Computed values

When SrY2O4 (strontium yttrium oxide) (Cmcm, #63) is calculated with r2SCAN, the elastic modulus c11 is 273 GPa, the elastic modulus c12 is 65.9 GPa, the elastic modulus c13 is 56.9 GPa, the elastic modulus c22 is 229 GPa, the elastic modulus c23 is 103 GPa and the elastic modulus c33 is 202 GPa.

When Mn7FeO10Cl3 (Fm-3m, #225) is calculated with r²SCAN+U shifted to the HSE06 gap, the long-wavelength refractive index is 2.13, the high-frequency relative permittivity is 4.52, the index of refraction at 589 nm is 2.23, the Abbe's number is 13, the threshold energy for direct absorption of 1 per micrometer is 3.03 eV and the theoretical E_onset − Eg is 0.10 eV.

We ran r2SCAN on W4Mo3 (C2/m, #12) and found that its distance between nearest molybdenum atoms is 2.73 Å and its first-neighbor distance r(W–Mo) is 2.73 Å.

When ordered Ba0.5Ca0.5Sn3 (P-6m2, #187) is calculated with r2SCAN, the abs. cross section per particle volume (small sphere in water, 400–700 nm) is 11 μm²/μm³ and the abs. cross section per particle volume (small sphere in water, 700–1350 nm) is 3.4 μm²/μm³.

We ran r²SCAN + spin-orbit coupling on EuMn(CO3)2 (R-3) and found that its spin magnetization is 0.19 T.

We ran r2SCAN on Ta2Fe3Sn (P63/mmc) and found that its volume per atom is 14.9 Å^3/atom.

When C8H16HgN6S2 (C2/c, #15) is calculated with HSE06, the theoretical smallest direct band-gap energy Eg,dir is 4.78 eV, the theoretical band gap with SOC is 4.72 eV and the theoretical spin-orbit-corrected direct band-gap energy is 4.72 eV.

When YIn2Al (P4/mmm, #123) is calculated with r2SCAN, the Al 3p orbital occupancy per atom is 1.9 and the mean energy of the filled aluminum 3p states measured from the Fermi level is -3.10 eV.